At the r2SCAN meta-GGA level, CsCd2As2 [I4/mmm] shows a signed spin polarisation of the current (majority +, minority −) of 0.0 %, a lowest plasma frequency ω_p along any direction of 1.80 eV, a max. eigenvalue of the ω_p tensor of 3.08 eV, a ρλ figure of merit of 27.7 10⁻¹⁶ Ω m², a best-axis resistivity scaling figure of merit ρ_0 × λ of 21.7 10⁻¹⁶ Ω m² and a ρλ figure of merit along the least favorable axis of 61.1 10⁻¹⁶ Ω m².

At the r2SCAN+rVV10 level, Ni5Sr2Si3 [Ibam] shows a signed spin polarisation of the current (majority +, minority −) of 0.0 %, a root mean square Fermi velocity of 2.94 10⁵ m/s, a lowest plasma frequency ω_p along any direction of 2.67 eV, a ρλ figure of merit of 15.3 10⁻¹⁶ Ω m², a best-axis resistivity scaling figure of merit ρ_0 × λ of 10.2 10⁻¹⁶ Ω m² and a ρλ figure of merit along the least favorable axis of 23.4 10⁻¹⁶ Ω m².